Crystal & Space group & Method & Debye temperature Θ$_D$ from the average sound velocity [K] \\
\hline
ordered In$_{0.75}$Al$_{0.25}$N & Pm, #6 & PBE & 441.0 \\